Computed values

crystal; space group; system; method; remark; ¹³C isotropic hyperfine parameter a_iso [MHz]; dipolar part of the ¹³C hyperfine interaction, (A∥ − A_iso)/2 [MHz]; N↑ − N↓ in the atom's Voronoi cell [electrons]; s contribution to the site's PAW-sphere spin magnetisation [electrons]; p-orbital spin population in the atom's PAW sphere [electrons]
4H-silicon carbide; P6_3mc; point defect Mg(Si), 4H polytype, charge -1, spin 1/2, on the quasi-cubic site of Si, about Cs symmetry, nucleus: C with 3 Si at 1.85 to 1.86 Å and 1 Mg at 2.18 Å, with the most spin; HSE06; -; 46.1; 48.8; 0.517; 0.016; 0.276
cubic carbon; Fd-3m; C(i)–C(i) center, charge -1, spin 1/2, about C1 symmetry, nucleus: C with 3 C at 1.28 to 1.38 Å, part of the defect, 2.4 Å from the atom with the most spin; HSE06; -; 4.19; 5.18; 0.037; 0.001; 0.028
low quartz (silicon dioxide); -; C(Si)–O(i) center, charge -1, spin 1/2, about C1 symmetry, nucleus: C with 4 O at 1.32 to 1.42 Å, part of the defect, 2.77 Å from the atom with the most spin; HSE06; this charge is never the stable one; -5.43; 1.12; -0.003; -0.001; -0.003